DFT results

Compound & Case & Functional & Remark & Result \\
\hline
bare Ru(0001) surface & bis(2,4-dimethylpentadienyl)ruthenium adsorbed on a full inhibitor layer of (dimethylamino)trimethylsilane (bound by SiMe3(NMe2) → SiC5H14N* + ½ H2; 1.9 per nm²), less one molecule per cell,, supercell area of 1.57 nm² & transition-state theory on optB88-vdW//r2SCAN+rVV10 & not checked against measurements; the inhibitors move aside, over an unknown barrier; with estimated vibrations & Arrhenius activation energy of molecular desorption (250 °C) 1.91 eV; log10 of the rate constant of molecular desorption in s⁻¹ (150 °C) -3.1; log10 of the rate constant of molecular desorption in s⁻¹ (250 °C) 1.3; log10 of the rate constant of molecular desorption in s⁻¹ (350 °C) 4.2 \\
pristine (100) surface of TiN & bis(ethylcyclopentadienyl)ruthenium adsorbed on a full inhibitor layer of N,N-dimethylaniline (bound by PhNMe2 → C8H10N* + ½ H2; 2.2 per nm²), less one molecule per cell,, supercell area of 1.78 nm² & transition-state theory on optB88-vdW//r2SCAN+rVV10 & not checked against measurements; its electronic state is in doubt; with estimated vibrations & Arrhenius activation energy of molecular desorption (250 °C) 1.46 eV; log10 of the rate constant of molecular desorption in s⁻¹ (150 °C) 0.8; log10 of the rate constant of molecular desorption in s⁻¹ (250 °C) 4.2; log10 of the rate constant of molecular desorption in s⁻¹ (350 °C) 6.4 \\
amorphous SiO$_2$ surface bearing 4.1 OH groups per nm² & RuO4 adsorbed on a full inhibitor layer of octylphosphonic acid (bound by OctPO3H2 + OH* → PC8H18O3* + H2O; 4.1 per nm²), supercell area of 1.45 nm² & transition-state theory on HSE06-D3(BJ)//r2SCAN+rVV10 & not checked against measurements; one patch of a glass that a learned potential made; the slab has a lower form; with estimated vibrations & Arrhenius activation energy of molecular desorption (250 °C) 0.51 eV; log10 of the rate constant of molecular desorption in s⁻¹ (150 °C) 9.3; log10 of the rate constant of molecular desorption in s⁻¹ (250 °C) 10.5; log10 of the rate constant of molecular desorption in s⁻¹ (350 °C) 11.3 \\
bare W(110) surface & MoCl5 adsorbed on a full inhibitor layer of acetylacetone (enol) (bound by Hacac → C5H7O2* + ½ H2; 2.7 per nm²), supercell area of 1.48 nm² & transition-state theory on rev-vdW-DF2//r2SCAN+rVV10 & not checked against measurements; the inhibitors move aside, over an unknown barrier; with estimated vibrations & Arrhenius activation energy of molecular desorption (400 °C) 1.10 eV; log10 of the rate constant of molecular desorption in s⁻¹ (250 °C) 8.0; log10 of the rate constant of molecular desorption in s⁻¹ (400 °C) 10.4; log10 of the rate constant of molecular desorption in s⁻¹ (550 °C) 11.9 \\
NH$_2$/NH-terminated amorphous Si$_3$N$_4$ (4.3 NH$_2$/nm², 4.3 NH/nm²) & thiophene adsorbed, supercell area of 1.16 nm² & transition-state theory on HSE06-D3(BJ)//r2SCAN+rVV10 & not checked against measurements; one patch of a glass that a learned potential made; the slab has a lower form & Arrhenius activation energy of molecular desorption (250 °C) 0.56 eV; log10 of the rate constant of molecular desorption in s⁻¹ (150 °C) 9.0; log10 of the rate constant of molecular desorption in s⁻¹ (250 °C) 10.3; log10 of the rate constant of molecular desorption in s⁻¹ (350 °C) 11.2; log10 of the rate constant of molecular desorption in s⁻¹ (450 °C) 11.7 \\
bare Mo(110) surface & MoO2Cl2 adsorbed on a full inhibitor layer of 1-hexyne (bound by BuCCH → C6H9* + ½ H2; 5.9 per nm²), less one molecule per cell,, supercell area of 1.54 nm² & transition-state theory on optB88-vdW//r2SCAN+rVV10 & not checked against measurements; it binds more strongly between the inhibitors; with estimated vibrations & Arrhenius activation energy of molecular desorption (400 °C) 0.58 eV; log10 of the rate constant of molecular desorption in s⁻¹ (250 °C) 10.8; log10 of the rate constant of molecular desorption in s⁻¹ (400 °C) 12.1; log10 of the rate constant of molecular desorption in s⁻¹ (550 °C) 12.9 \\
amorphous Al2O3 with 7.2 OH per nm² & tricarbonyl(trimethylenemethane)ruthenium adsorbed on a full inhibitor layer of (dimethylamino)trimethylsilane (bound by SiMe3(NMe2) + H* → SiC3H9* + C2H7N; 2.7 per nm²), less one molecule per cell,, 1.11 nm² cell & transition-state theory on HSE06-D3(BJ)//r2SCAN+rVV10 & not checked against measurements; one patch of a glass that a learned potential made; the slab has a lower form; with estimated vibrations & Arrhenius activation energy of molecular desorption (250 °C) 0.70 eV; log10 of the rate constant of molecular desorption in s⁻¹ (150 °C) 9.2; log10 of the rate constant of molecular desorption in s⁻¹ (250 °C) 10.8; log10 of the rate constant of molecular desorption in s⁻¹ (350 °C) 11.9 \\
amorphous Si2N2O with 1.7 NH2, 3.4 OH and 3.4 NH per nm² & HfCl4 adsorbed, 1.18 nm² cell & transition-state theory on HSE06-D3(BJ)//r2SCAN+rVV10 & not checked against measurements; includes a surface proton's move; one patch of a glass that a learned potential made; the slab has a lower form & Arrhenius activation energy of molecular desorption (250 °C) 1.94 eV; log10 of the rate constant of molecular desorption in s⁻¹ (150 °C) -5.2; log10 of the rate constant of molecular desorption in s⁻¹ (250 °C) -0.8; log10 of the rate constant of molecular desorption in s⁻¹ (350 °C) 2.2; log10 of the rate constant of molecular desorption in s⁻¹ (450 °C) 4.3 \\
amorphous HfO2 with 6.7 OH per nm² & tetrakis(dimethylamido)hafnium adsorbed, 1.19 nm² cell & transition-state theory on r2SCAN+rVV10 & not checked against measurements; includes a rearrangement of the surface; one patch of a glass that a learned potential made & Arrhenius activation energy of molecular desorption (250 °C) 1.98 eV; log10 of the prefactor of molecular desorption in s⁻¹ (250 °C) 23.6; log10 of the rate constant of molecular desorption in s⁻¹ (150 °C) 0.0; log10 of the rate constant of molecular desorption in s⁻¹ (250 °C) 4.5; log10 of the rate constant of molecular desorption in s⁻¹ (350 °C) 7.5; log10 of the rate constant of molecular desorption in s⁻¹ (450 °C) 9.7 \\
bare Cu(111) surface & trichloro(cyclopentadienyl)hafnium adsorbed, supercell area of 0.88 nm² & transition-state theory on r2SCAN+rVV10 & - & Arrhenius activation energy of molecular desorption (250 °C) 1.06 eV; log10 of the prefactor of molecular desorption in s⁻¹ (250 °C) 17.7; log10 of the rate constant of molecular desorption in s⁻¹ (150 °C) 5.0; log10 of the rate constant of molecular desorption in s⁻¹ (250 °C) 7.5; log10 of the rate constant of molecular desorption in s⁻¹ (350 °C) 9.1; log10 of the rate constant of molecular desorption in s⁻¹ (450 °C) 10.3 \\